Computed values

amorphous InGaZnO4 (cooled at 270 K/ps), O atom (bonded to 2 In, 1 Ga and 1 Zn; to 2 In and 1 Ga without the defect; 2.91 Å from the defect) at interstitial H (charge +1; as a hydroxyl; nearest metals Zn at 2.6 Å, In at 2.6 Å, In at 2.7 Å, Zn at 2.9 Å and Ga at 3.2 Å) / r²SCAN (remark: such values missed their lab check; a learned potential made the glass; includes a lasting rearrangement of the glass) / ¹⁷O quadrupolar coupling constant C_Q: -2.86 MHz / electric field gradient asymmetry parameter: 0.30
glassy GeSe2, reaction Se-Se + CH3OH → Se-OCH3 + H-Se of one molecule with one Se-Se bond, lowest value found among bonds of this type / rev-vdW-DF2 on r2SCAN+rVV10 geometries (remark: barely checked against measurements; a learned potential made the glass; probably about 0.2 eV too low, to judge by coupled cluster on molecules; a higher saddle may lie on the way) / reaction barrier measured from the free molecule and the empty glass: 1.24 eV
CHOH on Cl/Ru(0001) at an Cl precoverage of 5.9 atoms/nm², lateral cell area: 1.02 nm² / rev-vdW-DF2 (remark: an adsorbed state may be short-lived) / nearest-neighbour C_ads–Ru_surf distance: 2.04 Å / nearest-neighbour O_ads–Ru_surf distance: 2.19 Å / r(C–H) within the adsorbate: 1.10 Å / r(C–O) within the adsorbate: 1.46 Å / r(O–H) within the adsorbate: 0.98 Å
theta-Al2O3 in C2/m, Si on Al's site next to Si on Al's site, charge -1, spin 1/2, on the Al site with 4 O at a mean 1.77 Å and the Al site with 6 O at a mean 1.93 Å, about Cs symmetry, nucleus: Al with 6 O at 1.84 to 1.98 Å, 3.23 Å from the atom with the most spin, mean of 2 alike / HSE06 (remark: this charge is never the stable one; the isotropic part lacks core polarization) / smallest-magnitude principal value of the ²⁷Al hyperfine tensor: 39.0 MHz / intermediate-magnitude principal component of A(²⁷Al): 39.1 MHz / largest-magnitude principal value of the ²⁷Al hyperfine tensor: 47.0 MHz
formation of RhH(Me-amd)(CH3)(CO) from Rh(Me-amd)(CO) and CH4 by gas-phase oxidative addition, Me-amd: N,N'-dimethylacetamidinate / transition-state theory with Eckart tunneling on PW6B95-D3(BJ)//ωB97X-D3(BJ) (remark: the same calculation in ωB97M-V missed its lab check on rates; overstated, as the saddle lies below the reactants; may be far slower at low pressure) / log10 of the high-pressure-limit rate constant (cm³ molecule⁻¹ s⁻¹) at 100 °C: -13.4 / log10 of the high-pressure-limit rate constant (cm³ molecule⁻¹ s⁻¹) at 200 °C: -13.4 / log10 of the high-pressure-limit rate constant (cm³ molecule⁻¹ s⁻¹) at 300 °C: -13.3 / log10 of the high-pressure-limit rate constant (cm³ molecule⁻¹ s⁻¹) at 400 °C: -13.2
Al0.25Ga0.75N/SiO2 heterostructure formed on the polar surfaces of Al0.25Ga0.75N, N atom (bonded to 1 Al at 1.80 Å and 3 Ga at 1.90 to 1.96 Å; 1.9 Å from the defect's centre; 1.6 Å into the Al0.25Ga0.75N from the interface at the metal face (0001) of Al0.25Ga0.75N) at a Ga dangling bond (backed by three N) (charge +1; 0.7 Å into the Al0.25Ga0.75N from the interface at the metal face (0001) of Al0.25Ga0.75N) in a stack / PBEsol ΔSCF on HSE06 geometries (remark: atoms' shifts narrowly missed their lab check; one small model of the interface) / N 1s BE shift (reference: mean line position inside defect-free Al0.25Ga0.75N): 0.32 eV / N 1s initial-state shift with respect to the average binding energy in the interior of the Al0.25Ga0.75N without the defect: 0.09 eV / total N 1s BE shift minus its initial-state part (ref. mean line inside defect-free Al0.25Ga0.75N): 0.23 eV
Al(C2H5)3Cl + RuCl3 → Al(C2H5)2Cl + Ru(C2H5)Cl3 reaction with all species adsorbed on Al/Ru-terminated RuAl(110) / RPBE//rev-vdW-DF2 (remark: this method puts whole depositions too far uphill; a bond is so stretched that an adsorbate may be little more than its pieces) / Δ_rE for separately adsorbed species: -1.50 eV
O-covered Ir(111) (0.25 ML, fcc sites, 2×2), surface Ir atom (bonded to 9 Ir, and to O and C of the adsorbate; 1.2 Å below the adsorbate-free surface's top heavy atom) beside intact adsorbed Co(CO)3(NO), coverage 0.98 × 10¹⁴ cm⁻² / r2SCAN+rVV10 (remark: partly dissociated, with a bond stretched by over 18%; at best metastable, as a reacted form is lower) / smallest bond length d(Ir–Ir): 2.65 Å / longest Ir-Ir bond distance: 2.77 Å / substrate–adsorbate bond distance d(Ir–O): 2.23 Å / substrate–adsorbate bond distance d(Ir–C): 2.56 Å
the reaction Sc(Me-amd)Cp2* → Sc(CH3NC(CH3)NCH2)Cp2* + H* on Al/Sc-terminated Al3Sc(111) precovered with 3.4 C2H5 per nm², 2.03 nm² cell, Me-amd: N,N'-dimethylacetamidinate / RPBE//rev-vdW-DF2 / E_a,app (from the gas-phase reactant): 2.24 eV
monoclinic HfO2 in P21/c, N on O's site next to a vacancy of O, on the O site with 4 Hf neighbours at a mean 2.20 Å and the O site with 4 Hf neighbours at a mean 2.20 Å, net spin 0 μB at charge -1 and 1 μB at charge -2, in a metastable form at charge -2 / DD-r2SCAN (remark: the pair isn't bound at some charges; the host also self-traps holes; such values missed their lab check) / E_em for hole capture at q = -2 (vertical, if radiative): 5.31 eV
zinc-blende GaAs in F-43m, Au on Ga's site, charge +1, spin 3/2, about C3v symmetry, nucleus: Au with 4 As at 2.51 to 2.53 Å, part of the defect and with the most spin / DD-PBE0 on HSE06 geometries (remark: the ground state is unsure) / spin density integrated over the atom's Voronoi cell: 0.409 electrons
GeO2 on Ge(001), O atom (bonded to 2 Ge at 1.76 Å with an angle of 125°; 4.2 Å from the defect's centre; 5.0 Å into the amorphous GeO2 from the interface) at a Ge dangling bond (backed by three O) (charge -1; 3.4 Å into the amorphous GeO2 from the interface) in a stack / r2SCAN ΔSCF on HSE06 geometries (remark: atoms' shifts narrowly missed their lab check; one small model of the interface) / O 1s core-level shift relative to the same atom in the defect-free structure: -0.43 eV
wurtzite AlN in P63mc, no. 186, Hf_Al–S_N complex, charge +1, spin 1/2, about Cs symmetry, nucleus: Al with 3 N at 1.85 to 1.86 Å and 1 S at 2.21 Å, 3.83 Å from the atom with the most spin / HSE06 (remark: the isotropic part lacks core polarization) / smallest-magnitude principal value of the ²⁷Al hyperfine tensor: 38.5 MHz / intermediate-magnitude principal component of A(²⁷Al): 38.7 MHz / largest-magnitude principal value of the ²⁷Al hyperfine tensor: 49.8 MHz
W substituting on the Al site at the (211) twin interface in the θ phase CuAl2, area per solute atom of 0.74 nm² / r²SCAN (remark: not checked against measurements) / E_seg at the most stable segregation site, relative to a substitutional site in bulk CuAl2 (negative if bound): -0.81 eV
cubic InP in F-43m, no. 216, substitutional Ge on the In site at the P-core undissociated 60° dislocation, Burgers vector 1/2⟨110⟩, line along ⟨110⟩, glide plane (111), core structure: glide set, with a 5/7 ring and a single period, one defect per 16.7 Å of line / r²SCAN / nearest-neighbour distance of Ge in the bulk, charge state +1: 2.38 Å / Löwdin charge of Ge in the bulk, charge state +1: 0.35 e
initially adsorbate-free p(2×2) asymmetric-dimer Si(100) slab with F added at an areal density of 13.5 nm⁻², one impact of a neutral 50 eV Ar atom, impact along the surface normal, aimed at 0.1 Å from the centre of the broadest gap between the top-lying atoms, b = 1.44 Å relative to F 0.5 Å below the top and b = 0.89 Å relative to Si 3.5 Å below the top, slab at 0 K, at the peak of the force on the projectile / r2SCAN molecular dynamics (remark: the slab is thin for this impact; one trajectory, not a mean) / vertical distance of the projectile below the host's top atom (negative above it): 2.35 Å